We ran r2SCAN+rVV10 on Mn(EtCp)2 adsorbed on hydroxylated α-Al2O3(0001), with 15.3 bridging OH per nm² (adsorbed without dissociation, 0.73/nm²) and found that its smallest interatomic distance between non-bonded adsorbate Mn and surface H atoms is 2.96 Å, its maximum change in Mn–C bond length upon adsorption is 0.200 Å and its maximum change in C–C bond length upon adsorption is 0.013 Å.